Simulation summary

| formula | space group | system | method | result |
|---|---|---|---|---|
| Cu2NiSn | P4/mmm, #123 | - | DFT-PBEsol | lowest zone-centre optic mode frequency (negative when imaginary) 123.9 cm^-1; 300 K lattice-scattering resistivity in the basal plane 7.971 μΩ cm; c-axis resistivity due to electron-phonon scattering at 300 K 10.65 μΩ cm; λ_ep 0.316; conduction-electron mean free path at 300 K 9.485 nm |
| Cu2InGaS4 | I-4 | +5.4% shear strain between [001] and [110] | DFT-HSE06 | lowest zone-centre optic mode frequency (negative when imaginary) 74.17 cm^-1 |
| BaIn3Mg | I-4m2, #119 | (001)-plane biaxial strain: -0.5% | DFT-PBEsol | lowest zone-centre optic mode frequency (negative when imaginary) 48.30 cm^-1 |
| C3Si2Ti | P3m1, #156 | - | DFT-r2SCAN | lowest zone-centre optic mode frequency (negative when imaginary) 65.91 cm^-1; average high-frequency dielectric constant 10.35; directionally averaged long-wavelength refractive index 3.217 |
| La3YS6 | P3m1 | - | DFT-PBEsol | lowest zone-centre optic mode frequency (negative when imaginary) 58.64 cm^-1; average high-frequency dielectric constant 7.409; directionally averaged long-wavelength refractive index 2.722; Δn (n_e − n_o) -0.025 |
| Au4Mg2Ni | I4/mmm, #139 | - | PET-OMat-S (machine-learned potential) | lowest zone-centre optic mode frequency (negative when imaginary) 15.85 cm^-1 |
| ordered Sc0.5Ga0.5N | P2/m, #10 | (100) in-plane biaxial strain of +2.4%, no out-of-plane cell relaxation | DFT-r2SCAN | lowest zone-centre optic mode frequency (negative when imaginary) -123.9 cm^-1 |
| Ta2Si | I4/mcm | +2.4% uniaxial strain along [100] | DFT-PBEsol | lowest zone-centre optic mode frequency (negative when imaginary) 107.6 cm^-1 |
| Co3Fe2Sn | P-3m1, #164 | - | SevenNet-l3i5 (machine-learned potential) | lowest zone-centre optic mode frequency (negative when imaginary) 95.99 cm^-1 |
| Mo2NiRu3 | P-6m2, #187 | shear strain of +6.75% between the [11-20] and [1-100] directions | DFT-PBEsol | lowest zone-centre optic mode frequency (negative when imaginary) 66.03 cm^-1 |
| germanium monotelluride | Pmn21, #31 | - | optB88-vdW | lowest zone-centre optic mode frequency (negative when imaginary) 40.66 cm^-1 |
| Al9Pt2Sr | P6/mmm, #191 | - | DFT-PBEsol | lowest zone-centre optic mode frequency (negative when imaginary) -96.99 cm^-1 |